At the DFT (r2SCAN) level, monoclinic Am₂(CN₂)₃ (#12) shows a magnetic moment of 1.09 μB/atom.

At the r2SCAN+rVV10 level, rhombohedral K₃Pu₃VS₈ (#166) shows a magnetic moment of 1.07 μB/atom.

According to r2SCAN+rVV10, Tl3La2NpTe6 (C2/m) has a magnetic moment of 0.00 μB/atom.

At the DFT (r2SCAN) level, tetragonal Cu₂MnTiS₄ (#121) shows a magnetic moment of 0.00 μB/atom.

According to r2SCAN+U+rVV10, triclinic FeAuBrCl₃ (#1) has a magnetic moment of 0.00 μB/atom.

At the r2SCAN+rVV10 level, triclinic Rb₂CeCuCl₈ (#2) shows a magnetic moment of 0.00 μB/atom.

At the DFT (r2SCAN) level, orthorhombic Fe₂Pd₆Sb (#69) shows a magnetic moment of 0.00 μB/atom.

At the r2SCAN+rVV10 level, monoclinic CoVTe₂ (#14) shows a magnetic moment of 0.00 μB/atom.

At the DFT (r2SCAN) level, Yb(CO3)(OH) (P212121) shows a magnetic moment of 0.14 μB/atom.

At the r2SCAN+U level, orthorhombic NaMnVO₄ (#62) shows a magnetic moment of 0.00 μB/atom.

According to r2SCAN+U, monoclinic NaCuPO₄ (#14) has a magnetic moment of 0.00 μB/atom.

At the r2SCAN+rVV10 level, monoclinic Rb₂CdU₂Se₆ (#12) shows a magnetic moment of 0.36 μB/atom.